Calculated properties

DFT (PBE) predicts that AuCuPb4Sn4 (space group C2) (biaxial ε_∥ = +1%, (001) plane) has a longest Sn–neighbour distance in the first coordination sphere of 3.505 Å and a (001) out-of-plane strain of -0.927 %.
DFT (r2SCAN) predicts that ordered Sn0.4Si0.1Ge0.5 (space group Imm2) (+3% uniaxial strain parallel to [010]) has a longest Sn–neighbour distance in the first coordination sphere of 2.784 Å and an average transverse strain of -0.689 %.